Simulation summary

crystal, case, theory, remark, g(EF) for cation layer 1 [per eV per cation], g(EF) for cation layer 2 [per eV per cation], g(EF) for cation layer 3 [per eV per cation], g(EF) for cation layer 4 [per eV per cation], g(EF) for cation layer 5 [per eV per cation], g(EF) for cation layer 6 [per eV per cation]
"MFM capacitor at V = 0 (film: Pca21 HfO2 (111), both electrodes: Ru (0001))", "6 cation planes thick, hcp Ru strained to fit the film, abrupt single-domain model, polarization counted from cubic fluorite, polarized from bottom to top, with one O vacancy just above cation plane 5 from the bottom (by its place in the cubic fluorite), on a site that is fourfold in the bulk, one per 45 Å², neutral cell, planes counted from the interface that the polarization points away from", r2SCAN+rVV10, not checked against measurements, 0.12, 0.0058, 0.00034, 0.00069, 0.0087, 0.19
a shorted capacitor of polar (Pca21) Hf0.5Zr0.5O2 (001) between O-ended IrO2(100) electrodes, "8 cation planes thick, ordered alloy, rutile IrO2 strained to fit the film, abrupt single-domain model, polarization counted from cubic fluorite, with 1/2 O added and 1/2 H added for each outermost cation at its top interface, polarized toward the top interface, planes counted from the interface that the polarization points away from", r2SCAN+rVV10, not checked against measurements, 0.060, 0.0044, 0.00052, 3.6e-05, 2.3e-05, 0.00014
a shorted capacitor of wurtzite Al0.67Sc0.33N (0001) between Ir(111) electrodes, "8 cation planes thick, ordered alloy with zigzag chains of the rarer cation, fcc Ir strained to fit the film, abrupt single-domain model, polarized from bottom to top, with one N moved from the film's outermost layer into the electrode at the top interface, one per 55 Å², neutral cell, planes counted from the interface that the polarization points away from", r2SCAN+rVV10, not checked against measurements, 0.042, 0.0030, 0.00060, 9e-05, 0.00018, 0.00080
ferroelectric o-phase (Pca21) Hf0.5Zr0.5O2 (001) layer between two grounded Ta-terminated TaN (111) contacts, "8 cation planes thick, ordered alloy, rock-salt TaN strained to fit the film, abrupt single-domain model, polarization counted from cubic fluorite, with 1/2 O added and 1/2 H added for each outermost cation at its top interface, polarized toward the top interface, planes counted from the interface that the polarization points away from", r2SCAN+rVV10, not checked against measurements; an electrode reconstructed, 0.34, 0.016, 0.0016, 0.00015, 4.7e-05, 0.00036
a shorted capacitor of polar (Pca21) Hf0.5Zr0.5O2 (111) between Pt(111) electrodes, "6 cation planes thick, ordered alloy, fcc Pt strained to fit the film, abrupt single-domain model, polarization counted from cubic fluorite, with Nb in place of all the outermost cations and 1/2 O added for each outermost cation at its top interface, polarized toward the top interface, planes counted from the interface that the polarization points away from", r2SCAN+rVV10, not checked against measurements; an electrode reconstructed; the film became distorted at an interface, 0.029, 0.0019, 0.00012, 0.00023, 0.0052, 0.12
polar orthorhombic Hf0.5Zr0.5O2(111) thin film (space group Pca2_1) with iridium (111) top and bottom electrodes shorted together, "6 cation planes thick, ordered alloy, fcc Ir strained to fit the film, abrupt single-domain model, polarization counted from cubic fluorite, with 1/2 O removed and 1/2 N added for each outermost cation at its top interface, polarized away from the top interface, planes counted from the interface that the polarization points away from", r2SCAN+rVV10, not checked against measurements, 0.057, 0.0028, 0.00014, 0.00019, 0.0038, 0.066
a shorted capacitor of wurtzite AlN (0001) between Ru(0001) electrodes, "8 cation planes thick, hcp Ru strained to fit the film, abrupt single-domain model, with 2/3 N added for each outermost cation at its top interface, polarized toward the top interface, planes counted from the interface that the polarization points away from", r2SCAN+rVV10, not checked against measurements, 0.0070, 0.00071, 7.4e-05, 1e-05, 2.5e-05, 0.00020
"w-Al0.86Sc0.14N(0001) parallel-plate capacitor (MoSi2(110) plates, shorted, V = 0)", "8 cation planes thick, ordered alloy with zigzag chains of the rarer cation, tetragonal MoSi2 strained to fit the film, abrupt single-domain model, planes counted from the interface that the polarization points away from", r2SCAN+rVV10, not checked against measurements; the electrode is strained by up to 7.5%; an electrode reconstructed, 0.013, 0.0013, 0.00013, 3.6e-05, 0.00017, 0.00077
hexagonal wurtzite Al0.67Sc0.33N(0001) slab between the Ti-terminated (111) surfaces of two TiN electrodes shorted together, "8 cation planes thick, ordered alloy with zigzag chains of the rarer cation, rock-salt TiN strained to fit the film, single domain, with 1/3 O added for each outermost cation at its top interface, polarized toward the top interface, planes counted from the interface that the polarization points away from", r2SCAN+rVV10, not checked against measurements; the electrode is strained by up to 5.6%, 0.060, 0.0072, 0.00078, 0.00010, 0.00013, 0.00078
a shorted capacitor of tetragonal (P4mm) BaTiO3 (001) between Pt(001) electrodes, "17 cation planes thick, ending in BaO, fcc Pt strained to fit the film, abrupt single-domain model, with La in place of all the outermost cations at its top interface, polarized away from the top interface, planes counted from the interface that the polarization points away from", r2SCAN+rVV10, not checked against measurements, 0.043, 0.013, 0.00036, 0.00066, 2.6e-05, 5e-05
a shorted capacitor of polar (Pca21) HfO2 (001) between W(110) electrodes, "8 cation planes thick, bcc W strained to fit the film, abrupt single-domain model, polarization counted from cubic fluorite, with 1/2 H added for each outermost cation at its top interface, polarized toward the top interface, planes counted from the interface that the polarization points away from", r2SCAN+rVV10, not checked against measurements, 0.097, 0.0050, 0.00025, 1.9e-05, 4.6e-05, 0.00049